Computed values

We ran r2SCAN meta-GGA on Ca6NiSb2 (P-62m) and found that its electronic DOS in a window of about ±0.2 eV centered on the Fermi energy is 0.630 states/eV per atom.

When the point defect Ge_Sn^0 in BaSn2Ge2 (I4/mmm) (vs. pure elements, 25 atoms/cell) is calculated with GGA-PBEsol, the energy of formation is 0.2 eV.

When V4CoOs3 (Im-3m) is calculated with DFT-LDA, the K0 is 306 GPa.

When Pd3In (Pmmn) is calculated with GGA-PBEsol (remark: without LO-TO splitting), the top zone-centre optical mode is 211 1/cm.

We ran rVV10 on the point defect Se_Te (site 1 of 3) in Sn5Te6 (C2/m) (on 1 of 18 sublattice sites) and found that its a-axis lattice constant is 7.675 Å, its cell length b is 4.433 Å, its unit-cell parameter c is 21.80 Å, its mean dopant–neighbour distance over the 6 closest atoms is 3.156 Å and its change in cell volume per atom is -0.871 %.

When the point defect Mn_Ru in RuIr3 (P6_3/mmc) (on 1 of 6 sublattice sites) is calculated with HSE06 hybrid DFT (remark: doubtful: it includes the strain energy of another functional's geometry), the substitutional energy is -1.2 eV.

We ran r2SCAN+D3(BJ) on the point defect B_C (site 5 of 8) in Zr3Si5C8 (P3m1) (on 1 of 24 sublattice sites) and found that its total spin magnetic moment of the cell is 1 μB and its highest spin magnetic moment among all atomic sites is 0.333 μB.

We ran HSE06+D3 on a 2D sheet of magnesium telluride (MgTe) (R-3m) (4-layer stack) and found that its ⟨dNN⟩ is 2.776 Å, its thickness t measured between outermost atomic centres is 25.05 Å and its average interlayer distance d is 7.124 Å.